Computed values

[r2SCAN+U+rVV10] monoclinic K2MnBr6 (space group P2_1/c, no. 14): m(Mn) = 3.57 μB
[DFT (r2SCAN)] tetragonal BaMoFeP2 (space group I-4m2, no. 119): m(Mo) = 0.18 μB, m(Fe) = 2.41 μB, m(P) = -0.03 μB
[DFT (r2SCAN)] orthorhombic Y3Pt (space group Pnma, no. 62): m(Pt) = 0.03 μB
[r2SCAN+rVV10] Gd(NO3)3·6H2O (space group P-1): m(Gd) = 6.88 μB
[DFT (r2SCAN)] tetragonal Sc3VNi12 (space group P4/mmm, no. 123): m(V) = -0.07 μB
[r2SCAN+rVV10] C26H28CoN6O8 (space group P-1): m(Co) = 2.59 μB
[r2SCAN+U+rVV10] monoclinic CsCaTiBr6 (space group C2, no. 5): m(Ti) = 0.89 μB
[r2SCAN+rVV10] tetragonal Ag2MgSbSe4 (space group I-4, no. 82): m(Sb) = 0.05 μB, m(Se) = 0.08 μB
[DFT (r2SCAN)] orthorhombic Ba2Ag3Al (space group Fmmm, no. 69): m(Al) = 0.07 μB
[r2SCAN+U] KNp(AsO4)2 (space group C2/m): m(Np) = 1.81 μB
[DFT (r2SCAN)] orthorhombic V3Mn4Ga (space group Pmmm, no. 47): m(Ga) = -0.10 μB
[r2SCAN+U] MnRhSnO6 (space group P42nm): m(Mn) = 2.65 μB, m(Rh) = -0.51 μB
[DFT (r2SCAN)] alpha-iron disilicide: m(Fe) = 0.18 μB
[DFT (r2SCAN)] Gd2RuB6 (space group Pbam): m(Ru) = -0.06 μB
[r2SCAN+rVV10] TlInPaBr6 (space group P-31c): m(Pa) = 0.97 μB
[r2SCAN+rVV10] tetragonal BaCoGa (space group P4/nmm, no. 129): m(Ba) = 0.07 μB